DFT results

SrCaB4C4 (space group P4/nbm) by DFT (LDA) (remark: doubtful: it includes the strain energy of another functional's geometry) -> energy relative to the I422 order -13.37 meV/atom
RbKP6 (space group P4/mcc) by B3LYP (remark: doubtful: it includes the strain energy of another functional's geometry) -> energy relative to the I422 order -1.286 meV/atom